Simulation summary

compound  symmetry  case  theory  remark  ΔEf [eV/atom]  experiment
MoSTe  R3m  -  PBE+D3(BJ)  -  -0.47  -
Al2NiCo  P4/mmm  -  GGA-PBE  -  -0.63  -
La2NiO4  Fmmm  -  GGA-PBEsol  -  -2.73  -
Mn4SrO8  R-3m  -  WC  -  -2.16  -
FeTi4BSi  Cmc21  -  GGA-PBE  -  -0.39  -
Si5Ge3Sn2  R3m  -  GGA-PBE  -  0.11  -
Re2Se3Te  -  atomically thin sheet  rSCAN  doubtful: it includes the strain energy of another functional's geometry  -0.17  -
epsilon-FeSi-type NiSi  -  -  SevenNet-0 (machine-learned potential)  -  -0.45  NiSi (Pnma): formation enthalpy = -20.6 kcal/mol, or -0.447 eV/atom (298 K)
NbMoW2S8  P3m1  -  rev-vdW-DF2  doubtful: it includes the strain energy of another functional's geometry  -1.06  -
MoTiV2O8  Cmmm  -  GGA-PBE  -  -2.40  -
HfSSe  R3m  -  rev-vdW-DF2  -  -1.41  -
MnPd2Ni  Pmm2  -  PET-OMat-S (machine-learned potential)  -  -0.11  -